Simulation summary

| crystal | system | method | remark | quadrupole coupling C_Q of ¹⁷O [MHz] |
|---|---|---|---|---|
| a-InGaZnO₄ | O atom (bonded to 1 In, 2 Ga and 1 Zn; 2.58 Å from the defect) at an O vacancy holding two H (charge +2; as one H on metal and a hydroxyl; the missing O was bonded to 1 In, 1 Ga and 1 Zn; nearest metals Zn at 1.9 Å, Ga at 2.0 Å, In at 2.5 Å, Ga at 2.7 Å and Ga at 3.1 Å) | LAK on r2SCAN geometries | such values missed their lab check; a learned potential made the glass; the sign means little, as η is near 1 | -3.54 |